hydroxylated α-Al₂O₃(0001) surface with 15.3 bridging OH groups per nm², band of the bend of CH bonded to two C and Ru (the 2nd highest in wavenumber of 7 such; one mode per cell) at the reacting site after the step Ru(chd)(CO)3 → Ru(chd)(CO)2* + CO (chd = 1,3-cyclohexadiene), cell covering 1.4 square nanometres by rev-vdW-DF2 (remark: such values missed their lab check in r2SCAN+rVV10; the product may have lower forms) → harm. freq. 1321 1/cm
clean (110) surface of molybdenum, band of the symmetric N-H stretch of NH2 bonded to two Mo (2 modes per cell) at the reacting site after the step N2H4 → NH2* + NH2* (N2H4 dissociates at its N-N bond), cell covering 1.1 square nanometres by r2SCAN+rVV10 (remark: such values missed their lab check in r2SCAN+rVV10; the product may have lower forms) → harmonic vibrational frequency (intensity-weighted average) 3403 1/cm, anharmonicity-corrected wavenumber (Morse model) 3234 1/cm, harmonic frequency ω of the deuterated analog (D for H) 2458 1/cm
α-Ge, substitutional Sn impurity complexed with a substitutional P impurity, at the measured lattice, charge +1, C3v symmetry, local vibrational mode: the highest of 2, 2-fold degenerate by r²SCAN → harm. freq. 340 1/cm, vibrational wavenumber in the harmonic approximation using a cell with 64 sites and a single k point 339 1/cm
(101) surface of α-cristobalite SiO₂ with 4.9 Q³ silanols/nm², band of the O-H stretch of OH bonded to Zr (the 2nd highest in wavenumber of 3 such; one mode per cell) at the reacting site before the step Zr-O-H* + HfCl4 → Zr-O-HfCl3* + HCl (earlier: ZrCl4 binds at O-H and loses Cl as HCl, then H2O replaces the grafted group's Cl with OH, releasing HCl (three times)), cell covering 1.6 square nanometres by GGA-PBEsol (remark: such values missed their lab check in r2SCAN+rVV10) → harm. freq. 3742 1/cm
hydroxylated monoclinic HfO₂(1̄11) slab carrying 2.3 bridging and 2.3 terminal OH groups per square nanometer, band of the bend of OH bonded to two Hf (the highest in wavenumber of 4 such; one mode per cell) at the reacting site after the step O-HfCl3* + H2O → O-HfCl2(OH)* + HCl (earlier: HfCl4 binds at O-H and loses Cl as HCl), cell covering 1.3 square nanometres by r2SCAN+rVV10 (remark: such values missed their lab check in r2SCAN+rVV10; the product may have lower forms) → harm. freq. 827 1/cm, harmonic frequency ω of the deuterated analog (D for H) 609 1/cm
Ru(0001) with 0.25 ML of O in hcp hollows, (2×2), band of the antisymmetric C-H stretch of CH3 bonded to three Ru (one mode per cell) at the reacting site after the step AlMe3 → AlMe2* + Me*, cell covering 1.0 square nanometres by GGA-PBEsol (remark: such values missed their lab check in r2SCAN+rVV10; the product may have lower forms) → harm. freq. 2948 1/cm
bixbyite Y₂O₃, interstitial O, charge +1, C1 symmetry, local vibrational mode: the only one, mainly a stretch of O-O by RPBE at r2SCAN's lattice (remark: its lab check passed, but had no case like this) → harm. freq. 973 1/cm
β-Si₃N₄(0001) with 6.0 NH₂/nm² and 6.0 NH/nm², band of the Si-N stretch of NH2 bonded to Si (mixed with the motion of the slab's own bonds; one mode per cell) at the reacting site before the step N-H* + B2H6 → N-B2H5* + H2, cell covering 1.5 square nanometres by r2SCAN+rVV10 (remark: such values missed their lab check in r2SCAN+rVV10) → harm. freq. 839 1/cm, harmonic frequency ω of the deuterated analog (D for H) 798 1/cm
Si(001)-2×1 with all other surface sites capped by H, band of the Si-Si stretch of SiH2 bonded to two Si (mixed with the Si-Si stretch of SiH3 bonded to Si; one mode per cell) at the reacting site after the step Si2H6(g) → Si2H5* + H* (at the two atoms of one dimer (bare Si and bare Si)), cell covering 2.4 square nanometres by r2SCAN+rVV10 (remark: the product may have lower forms) → harm. freq. 472 1/cm
4H-SiC(0001) with 1 ML of OH atop the surface Si atoms, band of the Mo-O stretch of O bonded to Mo (mixed with the bend of OH bonded to Si; one mode per cell) at the reacting site after the step O-H* + MoO2Cl2 → O-MoO2Cl* + HCl, cell covering 1.0 square nanometres by rev-vdW-DF2 (remark: an idealized termination; the product may have lower forms) → harm. freq. 944 1/cm
clean (111) surface of iridium, band of the bend of CH bonded to two C and Ru (the 5th highest in wavenumber of 6 such; 2 modes per cell) at the reacting site after the step RuCp2 → Ru(C5H5)* + C5H5*, cell covering 1.0 square nanometres by rev-vdW-DF2 (remark: such values missed their lab check in r2SCAN+rVV10; the product may have lower forms) → harmonic vibrational frequency (intensity-weighted average) 865 1/cm
clean (110) surface of tungsten, band of the skeletal bend at C bonded to two C, N and two W (mixed with the skeletal bend at CH bonded to two C and two W; skeletal bend at CH bonded to two C and W; the highest in wavenumber of 3 such; one mode per cell) at the reacting site after the step aniline → NHPh* + H* (aniline dissociates at a bond to H), cell covering 1.1 square nanometres by r2SCAN+rVV10 (remark: such values missed their lab check in r2SCAN+rVV10; the product may have lower forms) → harm. freq. 505 1/cm